Bi4SnTe7 [P-3m1], neutral Bi-on-Te antisite defect (site 1 of 4), vs. pure elements, 36 atoms/cell | rev-vdW-DF2 | formation energy E_f 1.3 eV
AgAl5Cu4 [Cm], neutral Al-on-Cu antisite defect (next to 7 Al and 4 Cu), vs. pure elements, 30 atoms/cell | PET-OMAD-S (machine-learned potential) | formation energy E_f 1.0 eV
Hf3Se7TaTe [P3m1], neutral Se vacancy (site 5 of 7), vs. pure elements, 36 atoms/cell | DFT (PBE) (remark: doubtful: it includes the strain energy of another functional's geometry) | formation energy E_f 3.7 eV
N2TaW [P3m1], neutral N vacancy (next to 3 Ta and 1 W), biaxially strained by +0.8% in the (0001) plane, supercell of 32 atoms, pure-element chemical potentials | DFT (PBE) | formation energy E_f 1.3 eV